First-principles data

Lu2CuMnO5 (Pmn21, no. 31) | r2SCAN | maximum local moment m_max 3.13 μ_B | μ_0M_s 0.00 T | energy of the lowest non-ferromagnetic order relative to the ferromagnetic state -56 meV per magnetic atom
Rb2MgVF6 (Fm-3m, no. 225) | r2SCAN+U (remark: the magnetic order is undecided) | maximum local moment m_max 2.30 μ_B | μ_0M_s 0.25 T | energy of the lowest non-ferromagnetic order relative to the ferromagnetic state 0.0 meV per magnetic atom